[r2SCAN] amorphous InGaZnO4 of low density (5.53 g/cm³), O atom (of a hydroxyl; neighbours Ga at 1.94 Å (which has 4 O), Zn at 2.00 Å (4 O), In at 2.34 Å (5 O); H at 1.005 Å; 1.0 Å from the defect) at an O vacancy holding two H (charge +2; as one H on metal and a hydroxyl; the missing O was bonded to 2 In and 1 Zn; nearest metals In at 2.1 Å, In at 2.1 Å, Zn at 2.6 Å, Zn at 3.6 Å and Zn at 3.6 Å) (remark: such values missed their lab check; a learned potential made the glass): nuclear quadrupole coupling constant C_Q of ¹⁷O = -4.03 MHz, asymmetry parameter η of the electric field gradient tensor = 0.26